| Formula | Method | Result |
|---|---|---|
| rhombohedral AlF3(0001)/orthorhombic PbO(100) heterointerface | r²SCAN+rVV10 with HSE06 band edges | valence band step from PbO to AlF3 -8.96 eV; conduction band step from PbO to AlF3 -1.12 eV |
| cubic ThGe(100) on top of cubic GaAs(110) | r²SCAN+rVV10 | minimum distance across the interface d_min 2.56 Å; interface dipole -0.44 eV |